diamond cubic Si in Fd-3m, S on Si's site, charge +1, 1 unpaired electron / PBEsol (remark: from a small supercell, whose images affect the defect strongly) / S self-force constant along the softest principal axis: 5.1 eV/Å² / on-site force constant of S along the intermediate principal axis: 5.1 eV/Å² / S self-force constant along the stiffest principal axis: 6.4 eV/Å²
the reaction Rh(acac)(cod)* → Rh(CH3C(O)CHC(CH2)O)(cod)* + H* on Rh(111) precovered with 10.2 Si per nm², 1.57 nm² cell, acac: acetylacetonate, cod: 1,5-cyclooctadiene / RPBE//rev-vdW-DF2 (remark: a bond is so stretched that an adsorbate may be little more than its pieces; an adsorbed state may be short-lived; the barrier may be far too high, as the path may not begin at the reactant's lowest pose; only an estimate, as no saddle converged) / transition-state energy relative to the adsorbed reactant: 1.43 eV
atomic Rh adsorbed on the Al/Rh-terminated (211) facet of RhAl (structure type CsCl), unreconstructed surface / r2SCAN (remark: this method missed its lab check on pure metals' adatoms; a lower path may exist; uses lower magnetic states in which it wasn't relaxed; this ideal face wouldn't be stable in equilibrium) / Em⊥, migration barrier perpendicular to the [01-1] direction: 2.30 eV / diffusion activation energy normal to [01-1], including the defect formation energy, for the stoichiometric crystal at 300 °C: 3.45 eV
TiN(100) (clean surface), C atom (bonded to H, C and N; 4.3 Å above the adsorbate-free surface's top heavy atom) of intact adsorbed imidazole, surface coverage 0.86 nm⁻² / RPBE ΔSCF on r2SCAN+rVV10 geometries (remark: its lab check passed, but had no case like this; the hole is probably overscreened in this small cell; a charge-transfer final state, so the main line may lie higher) / C 1s core-electron binding energy (CEBE) from EF on a scale anchored to one measured line: 286.42 eV
polar o-ZrO2 with 6.25% of the cations replaced by Lu and 1.56% of the O sites left vacant as compensation, (111) film, equibiaxial strain +2%, one SQS realization, cell contents Zr30Lu2O63 / r2SCAN (remark: not checked against measurements) / mean static dielectric constant at fixed strain: 30.0 / ε⊥ (static, normal to the film plane, fixed strain): 28.8 / average high-frequency dielectric constant ε∞: 4.94 / static k value along the long a-axis at fixed strain: 22.5 / εb at fixed strain (static): 31.3 / εc at fixed strain (static, polar axis): 36.1
the reaction SiHN(CH3)2* → SiN(CH3)2* + H* on Si-terminated C49-TiSi2(021) (axes a < c < b) / optB88-vdW//rev-vdW-DF2 (remark: the same calculation in rev-vdW-DF2 missed its lab check) / transition-state energy relative to the adsorbed reactant: 0.45 eV
GaAl7N8 in Cm, Sb(Ga) center, chemically ordered alloy / HSE06 (remark: a further charge may be stable) / q_max (stable charge states): 2 e / lowest stable charge state q: -2 e
IrH(PF3)4* dissociation into IrH(PF3)3* and PF3* on the Al/Ir-terminated IrAl(110) surface / RPBE//rev-vdW-DF2 (remark: a lower path, on which other bonds change too, may exist; the reactant is unbound in this method, so this means little) / transition-state energy relative to the adsorbed reactant: 1.76 eV
zincblende gallium(III) arsenide in F-43m, Pt(i) center / r2SCAN with HSE06 band edges (remark: a lower state may be missing; spin-orbit coupling matters here, and is left out; less sure for a partly filled d or f shell) / E(+/0) - E_VBM: 0.20 eV / E_CBM - E(+/0): 1.16 eV
yttrium and niobium co-doped tetragonal-phase ZrO2 (P42/nmc), at 6.25% and 6.25% of cation sites, respectively, fully relaxed, single Zr28Y2Nb2O64 SQS / r2SCAN+rVV10 (remark: this method missed its lab check) / total energy relative to the ferroelectric orthorhombic phase (Pca21): 10.3 meV per formula unit
amorphous-phase Ga2O3, O atom (bonded to 3 Ga; 3.43 Å from the defect) at interstitial H (charge +1; as a hydroxyl; nearest metals Ga at 2.4 Å, Ga at 2.5 Å, Ga at 3.0 Å, Ga at 3.3 Å and Ga at 3.4 Å) / r2SCAN (remark: not checked against measurements; a learned potential made the glass; without the cell's charged background, about 0.2 eV higher per unit of positive charge; with the core hole its sign may differ) / O 1s XPS binding energy shift (initial-state approximation) referenced to the mean of all O sites in the defect-free film: 0.44 eV / initial-state oxygen 1s core-electron binding energy minus that of the same atom without the defect: 0.60 eV
amorphous Si3N4 with 4.3 F and 4.3 NH per nm², reaction N-H* + HfCl4 → N-HfCl3* + HCl, 1.16 nm² cell, gas at 10 Pa / transition-state theory on optB88-vdW//r2SCAN+rVV10 (remark: r2SCAN+rVV10 missed its lab check on sticking probabilities; its edge-sharing tetrahedra may be unusually reactive; one patch of a glass that a learned potential made; the slab has a lower form; with estimated vibrations) / base-10 logarithm of the per-site net rate in s⁻¹ at 150 °C, assuming no competing reactions: -1.3 / base-10 logarithm of the per-site net rate in s⁻¹ at 250 °C, assuming no competing reactions: -1.0 / base-10 logarithm of the per-site net rate in s⁻¹ at 350 °C, assuming no competing reactions: -0.8 / base-10 logarithm of the per-site net rate in s⁻¹ at 450 °C, assuming no competing reactions: -0.6
Co on W's site beside a vacancy of Se in free-standing monolayer 2H-WSe2 / r2SCAN+rVV10 (remark: not checked against measurements) / Eb for neutral pair from neutral constituents (> 0 is attractive): 1.49 eV
Ni5Al3 in Cmmm, Al(i) center, aluminum and nickel sharing one Ni site as a dumbbell roughly along ⟨100⟩, axes chosen so that a < b / r2SCAN / ΔV_rel, 128-site supercell: 23.3 Å³
amorphous TiO2 with 4.1 OH/nm², reaction O-H* + Hf(NMe2)4 → O-Hf(NMe2)3* + HNMe2 (Hf(NMe2)4 = tetrakis(dimethylamido)hafnium) at a full inhibitor layer of aniline (bound by aniline + OH* → C6H6N* + H2O; 2.7 per nm²), 1.46 nm² surface unit cell, gas-phase pressure of 10 Pa / transition-state theory on r2SCAN+rVV10 (remark: not checked against measurements; a surface atom is drawn up, over an unknown barrier; one patch of a glass that a learned potential made; with estimated vibrations) / base-10 logarithm of the reverse rate coefficient in s⁻¹ at 250 °C: 5.2 / Arrhenius activation energy for product desorption into the gas phase at 250 °C: 1.41 eV / base-10 logarithm of the Arrhenius A factor for release of the gaseous product from the surface, in s⁻¹, at 250 °C: 18.0 / log10 k in s⁻¹ for the product desorption step at 250 °C: 4.4
conversion of surface-bound MoO2Br2 and BH2 into surface-bound MoO2Br and BH2Br on Mo(111) / optB88-vdW//rev-vdW-DF2 (remark: the same calculation in rev-vdW-DF2 missed its lab check; only an estimate, as no saddle converged; a reactant or product has no intact minimum) / activation barrier with respect to the separately adsorbed reactants: 1.57 eV